{"formula": "C2/m TaAs2(20-1)/Fm-3m PaN(100) stack", "xc": "r²SCAN+rVV10", "interfacial work of separation [J m-2]": 2.76, "smallest cross-interface atomic separation [Å]": 2.99, "work function of TaAs2 minus that of PaN [eV]": 2.36}
{"formula": "R-3m RbTmO2(10-14) on Pnma LaScO3(111)", "xc": "r²SCAN+rVV10", "interfacial work of separation [J m-2]": 1.23, "smallest cross-interface atomic separation [Å]": 2.18, "interfacial dipole [eV]": -1.20}
{"formula": "I-42d AgAlS2(101)/I4/mmm La2O2Te(103) stack, lattice match 2", "xc": "r²SCAN+rVV10", "interfacial work of separation [J m-2]": 0.786, "smallest cross-interface atomic separation [Å]": 1.75, "interfacial dipole [eV]": 1.42}
{"formula": "Pm-3m Ni3Si(110) on P-3m1 La2O3(0001)", "xc": "r²SCAN+rVV10", "remark": "this method failed a lab check: work of separation", "interfacial work of separation [J m-2]": 2.08}
{"formula": "P-6m2 TaN(10-10) on C2/c Y2SiO5(10-1)", "xc": "r²SCAN+rVV10", "remark": "this method failed a lab check: work of separation", "interfacial work of separation [J m-2]": 0.967}
{"formula": "Pnma Co2Si(001)/P63/mmc Ru(0001) stack", "xc": "r²SCAN+rVV10", "interfacial work of separation [J m-2]": 4.66, "smallest cross-interface atomic separation [Å]": 2.37, "work function of Co2Si minus that of Ru [eV]": -0.408}
{"formula": "Im-3m Li(111)/Pm-3m TaIr3(111) stack, lattice match 2", "xc": "r²SCAN+rVV10", "interfacial work of separation [J m-2]": 2.77, "smallest cross-interface atomic separation [Å]": 2.54, "work function of Li minus that of TaIr3 [eV]": -2.52}
{"formula": "Fm-3m NbN(100) on Fm-3m PbTe(100), fit 2", "xc": "r²SCAN+rVV10", "remark": "this method failed a lab check: work of separation", "interfacial work of separation [J m-2]": 0.805}
{"formula": "Pm-3m KZnF3(110)/F-43m BAs(110) stack", "xc": "r²SCAN+rVV10", "interfacial work of separation [J m-2]": 1.20, "smallest cross-interface atomic separation [Å]": 1.45, "interfacial dipole [eV]": -1.13}
{"formula": "Cmcm TaB(001)/R-3m SnSb2Te4(0001) stack", "xc": "r²SCAN+rVV10", "remark": "this method failed a lab check: work of separation", "interfacial work of separation [J m-2]": 1.44}
{"formula": "Im-3m Na(110)/Pnma Pt2Ge3(100) stack", "xc": "r²SCAN+rVV10", "interfacial work of separation [J m-2]": 1.41, "smallest cross-interface atomic separation [Å]": 2.81, "work function of Na minus that of Pt2Ge3 [eV]": -1.67}
{"formula": "Pnma Sb2Se3(100)/I-42d ZnSnAs2(110) stack", "xc": "r²SCAN+rVV10", "interfacial work of separation [J m-2]": 0.498, "smallest cross-interface atomic separation [Å]": 2.42, "interfacial dipole [eV]": -0.314}
{"formula": "I41/amd Sn(100)/I-42d ZnGeAs2(101) stack", "xc": "r²SCAN+rVV10", "remark": "this method failed a lab check: work of separation", "interfacial work of separation [J m-2]": 0.635}
{"formula": "Fm-3m Au(111) on P63/mmc Re(0001)", "xc": "r²SCAN+rVV10", "interfacial work of separation [J m-2]": 3.17, "smallest cross-interface atomic separation [Å]": 2.71, "work function of Au minus that of Re [eV]": 0.180}
{"formula": "P63/mmc Mg(0001)/Cmcm V2B3(111) stack", "xc": "r²SCAN+rVV10", "interfacial work of separation [J m-2]": 2.41, "smallest cross-interface atomic separation [Å]": 2.29, "work function of Mg minus that of V2B3 [eV]": -0.957}
{"formula": "I-4 Ni3P(100)/Pnma NiSi(111) stack", "xc": "r²SCAN+rVV10", "interfacial work of separation [J m-2]": 3.60, "smallest cross-interface atomic separation [Å]": 2.14, "work function of Ni3P minus that of NiSi [eV]": 0.234}
{"formula": "Pnma GdGaO3(001) on R-3m Ba3As2O8(01-12)", "xc": "r²SCAN+rVV10", "interfacial work of separation [J m-2]": 1.50, "smallest cross-interface atomic separation [Å]": 2.30, "interfacial dipole [eV]": 1.15}
{"formula": "P63/mmc GaS(0001) on P21/m V2O5(001)", "xc": "r²SCAN+rVV10", "interfacial work of separation [J m-2]": 0.212, "smallest cross-interface atomic separation [Å]": 3.10, "interfacial dipole [eV]": -1.35}
{"formula": "P4/nmm LaOF(100) on I-42d CuInS2(110)", "xc": "r²SCAN+rVV10", "interfacial work of separation [J m-2]": 1.22, "smallest cross-interface atomic separation [Å]": 2.01, "interfacial dipole [eV]": -2.67}
{"formula": "P-3m1 BaMg2As2(0001) on Fm-3m KF(100)", "xc": "r²SCAN+rVV10", "interfacial work of separation [J m-2]": 0.606, "smallest cross-interface atomic separation [Å]": 2.05, "interfacial dipole [eV]": 3.10}
{"formula": "C2/m Lu2Si2O7(010)/R-3m RbHoSe2(0001) stack", "xc": "r²SCAN+rVV10", "interfacial work of separation [J m-2]": 0.875, "smallest cross-interface atomic separation [Å]": 2.64, "interfacial dipole [eV]": 2.43}
{"formula": "I4mm BaSrTi2O6(110) [perovskite (100)] on Pm-3m SrTiO3(100)", "xc": "r²SCAN+rVV10", "interfacial work of separation [J m-2]": 2.92, "smallest cross-interface atomic separation [Å]": 1.94, "interfacial dipole [eV]": 2.90}
{"formula": "P63/mmc Ti2GaN(0001) on Fm-3m Cu(100), fit 2", "xc": "r²SCAN+rVV10", "interfacial work of separation [J m-2]": 4.45, "smallest cross-interface atomic separation [Å]": 2.51, "work function of Ti2GaN minus that of Cu [eV]": 0.268}
{"formula": "Ag(111) on Al-ended Nb2AlC(0001) (211 MAX structure)", "xc": "r²SCAN+rVV10", "interfacial work of separation [J m-2]": 2.60, "adhesion energy W_ad (capped at twice the metal's surface energy) [J m-2]": 2.48, "Young's contact angle [degrees]": 0, "interfacial spacing d [Å]": 2.28}